According to r2SCAN+rVV10, the (20-1) surface of Nb2PdSe6 (C2/m) has a surface energy of 0.20 J/m². At the r²SCAN level, CaAlSiO4F (C2/c, No. 15) shows a density of 3.44 g/cm³, an energy above competing phases of -1 meV/atom and a cohesive energy of 6.26 eV/atom. According to HSE06, Sr6CaZr(BO3)6 (R-3, No. 148) has a formation energy of -2.99 eV per atom. According to r²SCAN, NaGe2N3 (Cmc21, No. 36) has a lattice thermal conductivity in its best direction at 300 K by the Boltzmann equation in r2SCAN of 32.78 W/(m K). At the r²SCAN level, Mn5Ga2Si (I4/mmm, No. 139) shows a volume of 12.8 Å³ per atom. According to r2SCAN+rVV10, for the best-conducting or the mean polarisation, La4SiO2 (R-3m, No. 166) (remark: above a zero of ε1 at 0.67 eV that is too damped to count) has an energy of the lowest plasmon for the best-conducting or the mean polarisation of 12.18 eV. At the DD-r2SCANH with spin-orbit coupling level, MgHg2CdSe4 (I-42m) shows an excess of the least direct gap over the band gap by DD-r2SCANH of 0.00 eV. At the the Bethe-Salpeter equation for an X-ray absorption spectrum (on r2SCAN's bands) level, ordered In0.75Al0.25N (Cm, No. 8) (remark: at one of N's 4 sites) shows a cross-section at the first peak of the N K edge by the Bethe-Salpeter equation of 1.67 Mb.